MgNi4Al8 (space group C2/m), neutral Ni-on-Al antisite (14-fold site), 26-atom cell, from the pure elements; HSE06 (remark: doubtful: it includes the strain energy of another functional's geometry); defect formation enthalpy ΔHf: 0.12 eV
monoclinic Ga8P5Sb3 (space group Pm, No. 6), neutral Ga on the P site (site 4 of 5), 32-atom supercell, referenced to the pure elements; LDA (remark: doubtful: it includes the strain energy of another functional's geometry); defect formation enthalpy ΔHf: 1.63 eV
tetragonal MgTi2Sn (space group P4/mmm, No. 123), neutral Ti on the Sn site, 32-atom supercell, referenced to the pure elements; HSE06 (remark: doubtful: it includes the strain energy of another functional's geometry); defect formation enthalpy ΔHf: 2.04 eV
La6TaO12 (space group R-3), neutral O vacancy (next to 1 Ta), 38-atom cell, from the pure elements; GGA-PBEsol; defect formation enthalpy ΔHf: 0.09 eV
hexagonal Zr2TiAl3 (space group P6_3/mmc, No. 194), neutral Al on the Ti site, 36-atom supercell, referenced to the pure elements; SevenNet-l3i5 (machine-learned potential); defect formation enthalpy ΔHf: -0.63 eV
Pt3Ag3Te8 (space group R-3m), neutral Pt interstitial, 28-atom cell, from the pure elements; r²SCAN; defect formation enthalpy ΔHf: -0.23 eV
orthorhombic Cs4Au2AsSb (space group Amm2, No. 38), neutral Au on the Sb site, 32-atom supercell, referenced to the pure elements; PET-MAD-S 1.6 (machine-learned potential); defect formation enthalpy ΔHf: 2.05 eV
Mg3La4Ag (space group P4/mmm), neutral La-on-Mg antisite (14-fold site), 32-atom cell, from the pure elements; MACE-MPA-0 (machine-learned potential); defect formation enthalpy ΔHf: 0.57 eV
Sr5Al5Sn (space group P-6m2), neutral Al vacancy (6-fold site), 44-atom cell, from the pure elements; r2SCAN+SOC; defect formation enthalpy ΔHf: 1.63 eV
trigonal K2PdF6 (space group P-3m1, No. 164), neutral vacancy on the F sublattice, 27-atom supercell, referenced to the pure elements; r2SCAN+rVV10; defect formation enthalpy ΔHf: 2.95 eV
Ti3Nb2CN4 (space group I4mm), neutral Nb vacancy (next to 4 C and 2 N), 50-atom cell, from the pure elements; GGA-PBEsol; defect formation enthalpy ΔHf: 3.57 eV
monoclinic Ge7Si (space group Pm, No. 6), neutral Ge self-interstitial, supercell of 64 atoms, under germanium-rich conditions; r²SCAN; defect formation enthalpy ΔHf: 3.72 eV
orthorhombic Ga6P2As3Sb (space group Pmm2, No. 25), neutral vacancy on the P sublattice, 24-atom supercell, referenced to the pure elements; MACE-MPA-0+D3(BJ) (machine-learned potential); defect formation enthalpy ΔHf: 2.61 eV
trigonal Ta3Nb2Mo2P7 (space group P3m1, No. 156), neutral vacancy on the Mo sublattice (site 1 of 2), 42-atom supercell, referenced to the pure elements; HSE06 (remark: doubtful: it includes the strain energy of another functional's geometry); defect formation enthalpy ΔHf: 3.48 eV
monoclinic Ba4GeBr4 (space group C2/m, No. 12), neutral Ge on the Br site (5-fold site), 27-atom supercell, referenced to the pure elements; r2SCAN+rVV10 (remark: doubtful: it includes the strain energy of another functional's geometry); defect formation enthalpy ΔHf: 4.76 eV
cubic Ti6Rh7Al16 (space group Fm-3m, No. 225), neutral Mg interstitial, 29-atom supercell, referenced to the pure elements; rev-vdW-DF2; defect formation enthalpy ΔHf: 0.18 eV